RPBE//r2SCAN+rVV10 run on α-cristobalite SiO2(101) surface with a single-silanol density of 4.9 nm⁻², reaction O-Ni(acac)* + NH3 → O-Ni(NH2)* + Hacac (co-reactant's ligand exchange; following O-H* + Ni(acac)2 → O-Ni(acac)* + Hacac; the grafted Ni is bonded to one O and one OH of the surface), lateral cell area of 1.63 nm² (remark: not checked against measurements) finished: pre-reaction adsorption energy, negative when bound = -0.83 eV, E_rxn at the most stable site found (separated products vs. separated reactants) = 0.71 eV
HSE06-D3(BJ)//r2SCAN+rVV10 run on Ge(100)-(2×1), with one H on each dimer atom, etch step (*Ge)2(*GeH)GeI + I(g) → (*Ge)(*GeH)GeI2 + *Ge• (I• breaking the Ge-Ge back bond), 1.28 nm² cell (remark: not checked against measurements; without the halogen atom's spin-orbit coupling) finished: binding energy of the reactant on the surface before reaction (negative if bound) = -0.68 eV
HSE06-D3(BJ)//r2SCAN+rVV10 run on F-covered Si(111), reaction H(g) + F* → HF(g) (abstraction by a radical) at a surface Si atom, 1.15 nm² cell (remark: not checked against measurements) finished: pre-reaction adsorption energy, negative when bound = -0.01 eV, reaction energy ΔE, separated reactants → adsorbed products (before desorption) = -0.59 eV, desorption energy of the volatile product = 0.24 eV
rev-vdW-DF2//r2SCAN+rVV10 run on β-Si3N4(0001) with 6.0 NH2 and 6.0 NH per nm², reaction N-H* + Si2H6 → N-SiH2(SiH3)* + H2 (first ligand exchange), 1.50 nm² cell (remark: not checked against measurements) finished: reactant E_ad (negative for exothermic adsorption) = -0.29 eV, reaction energy after byproduct desorption, relative to the separated reactants = -0.65 eV, ΔE (separated reactants → adsorbed products, before desorption) = -0.71 eV, energy of desorption of the volatile reaction product = 0.06 eV